Simulation summary

bare amorphous HfO₂ surface, reaction Ru(dmbd)(CO)3 → RuC9H10O3* (in which its C bonds to the surface's O; Ru(dmbd)(CO)3 = tricarbonyl(2,3-dimethylbutadiene)ruthenium), 1.19 nm² of surface per supercell / HSE06-D3(BJ)//r2SCAN+rVV10 (remark: r2SCAN+rVV10 missed its lab check on barriers; one patch of a glass that a learned potential made) / transition-state energy relative to the adsorbed state 0.71 eV / transition-state energy relative to the separated reactants -0.65 eV